Calculated properties

r2SCAN+rVV10 run on hydroxylated anatase TiO2(001), with 4.7 terminal OH per nm², surface O atom (bonded to Ti, and to Ti of the adsorbate; accepting an H bond from O; 0.1 Å above the adsorbate-free surface's top heavy atom) beside the adsorbed product of the step O-Ti(NMe2)3* + O3 → O-Ti(NMe2)2(NMeCH2-OOOH)* (earlier: Ti(NMe2)4 binds at O-H and loses NMe2 as HNMe2), coverage 0.78 per nm² (remark: the real surface's full reconstruction is left out; the product may have lower forms) finished: bonded O–Ti distance = 1.81 Å, d(O–Ti_ads) = 1.89 Å, hydrogen-bond distance to the H of the donor O–H group = 1.58 Å
DFT-PBEsol run on 2H-MoS2 in P63/mmc, O on S's site next to Ti on Mo's site, 2H polytype, at the measured lattice, charge -1, Cs symmetry finished: O–Ti bond length at the defect = 2.004 Å